Calculated properties

crystal & space group & system & method & strain energy Es [meV per atom] & average in-plane normal stress (+ tensile, − compressive) [GPa] \\
\hline
rock-salt ScAs & #225 & +2% (001) biaxial strain, out-of-plane dimension fixed & PET-OMAD-S (machine-learned potential) & 10.60 & 3.974 \\